First-principles data

[r2SCAN ΔSCF on r2SCAN+rVV10 geometries] bare Co(0001) slab, surface Co atom (bonded to 9 Co, and to W of the adsorbate; 0.1 Å below the adsorbate-free surface's top heavy atom) beside reacted WOCl4 (split into Cl3OW (on Co) and Cl (on Co)), coverage 1.19 per nm² (remark: its lab check passed, but had no case like this; its calibration, in a metal, may not carry over; other products may be lower; about the mean of a spin-split line): Co 2p3/2 core-level binding energy (CLBE, Fermi-level reference, aligned to one measured peak) = 778.61 eV